- diffusive transport of rhenium along the Rh(111)/TiN(111) coincidence interface (TiN terminated by Ti), periodic interface cell with 16:13 surface cells, 13.9° between the lattices, TiN strain -0.4% × -0.4%: RPBE (remark: the same calculation in r2SCAN missed its lab check; an idealized interface; metastable, as the host can rebuild around the defect; not relaxed in its magnetic state) energy of the Re–vacancy complex on Rh sites above the most stable Re configuration there 1.31 eV